| Formula | Space group | Functional | Mean Sr Bader volume [Å³] | Mean Al Bader volume [Å³] | Mean Si Bader volume [Å³] | Mean N Bader volume [Å³] |
|---|---|---|---|---|---|---|
| AlN₃SiSr | P2₁, no. 4 | r2SCAN | 16.3 | 3.8 | 3.3 | 16.6 |